orthorhombic GaAgZn2Se4 (Amm2) / r²SCAN / density: 5.348 g/cm³ / mean distance to the nearest neighbour: 2.422 Å / lattice constant a: 4.054 Å / lattice constant b: 8.228 Å / lattice constant c: 11.62 Å / mean distance from the Ag site to its 4 nearest neighbours: 2.558 Å
BeHgGe2As4 (Aem2) / r²SCAN / formation energy: -0.07 eV/atom
rhombohedral La2Te2S (R-3m), +1.5% equibiaxial strain in (0001) / HSE06+D3 / lattice constant a: 4.537 Å / lattice constant c: 30.58 Å / density: 5.164 g/cm³ / mean distance to the nearest neighbour: 3.100 Å / shortest distance from La to its first shell of neighbours: 3.089 Å / longest distance from La to its first shell of neighbours: 3.143 Å
hexagonal GaNiHf (P-62m), -1.5% equibiaxial strain in (0001) / r²SCAN / density of states within about 0.2 eV of the Fermi level: 0.367 states/eV per atom / energy relative to the unstrained cell: 4.874 meV/atom / mean in-plane stress, positive in tension: -2.366 GPa
orthorhombic Pd6TaSc (Amm2) / PBEsol / volume: 15.1 Å³/atom
orthorhombic ZrS3 (zirconium trisulfide) (Cmcm), under 4.5 GPa / optB86b-vdW (remark: doubtful: the k-points may have missed a band edge, or a crossing of bands) / computed band gap: 0.67 eV; vs measured: ZrS3 (monoclinic, P21/m) at ambient pressure: optical gap 2.17 eV (single crystal, optical transmission)
monoclinic InAgCdMgS4 (Cm), +3.6% shear, axes [001] and [010] / r²SCAN / median energy of the optical transitions: 6.114 eV / energy relative to the unstrained cell: 1.588 meV/atom / shear stress: 0.582 GPa
rhombohedral VSb3Te8 (R-3m) / HSE06+D3(BJ) / computed band gap: 0.00 eV
NiIn5 (I4/mcm), +0.75% biaxial strain in the (001) plane / r²SCAN / strain normal to the (001) plane: -0.670 %
monoclinic Pb3Cd3Se2Te4 (Cm) / HSE06 / mean distance from the Pb site to its 4 nearest neighbours: 3.151 Å
hexagonal SrNaSb (P6_3/mmc), uniaxially strained by +0.5% along [1-100] / HSE06 / mean transverse strain: -0.216 %
tetragonal Ni2La3 (I4/mmm) / SevenNet-l3i5 (machine-learned potential) / volume: 25.4 Å³/atom
monoclinic InCrTe4 (P2/m) / PBEsol / density of states within about 0.4 eV of the Fermi level: 0.512 states/eV per atom / largest spin moment on one atom: 2.618 μB
monoclinic CdSbTe2Cl (C2/m) / HSE12 / lowest optical phonon at the zone centre (negative if imaginary): 27.82 cm⁻¹
trigonal CdZnSeTe (P3m1) / HSE06 / computed band gap: 1.71 eV
tetragonal ZnMn (P4/mmm), ++− spin pattern / r²SCAN / net magnetic moment: 0.52 μB/atom
Na2CdGeO4 (I-4) / MACE-MPA-0 (machine-learned potential) / bulk modulus: 63 GPa
triclinic C32H34N2O2S2 (P-1), under 1.5 GPa / r²SCAN+rVV10 (remark: doubtful) / hole mass (harmonic mean over directions): 6.965 m_e
trigonal V3TaTi2C4 (P-3m1), under 12 GPa / PBEsol / density of states within about 0.2 eV of the Fermi level: 0.542 states/eV per atom / spin polarisation near the Fermi level: 4.32 % / largest spin moment on one atom: 0.413 μB
monoclinic C28H32CdO9 (C2) / DD-RSH-CAM+SOC / computed band gap: 5.38 eV
tetragonal Fe2CuNb3 (P4/mmm) / r²SCAN / density of states within about 0.2 eV of the Fermi level: 0.824 states/eV per atom / spin polarisation near the Fermi level: 34.23 % / largest spin moment on one atom: 1.930 μB
trigonal MgCd2SSe2 (P-3m1) / r²SCAN / shear modulus (Hill average): 38.30 GPa / Young's modulus (Hill average): 97.73 GPa / elastic constant C11: 124.5 GPa / elastic constant C12: 45.91 GPa / elastic constant C13: 47.40 GPa
infinite-layer NiLaO2 / r²SCAN (remark: doubtful) / bulk modulus: 159 GPa
rhombohedral OsNa2Cl6 (R-3), -0.5% equibiaxial strain in (0001) / PBEsol+SOC / net magnetic moment: 0.16 μB/atom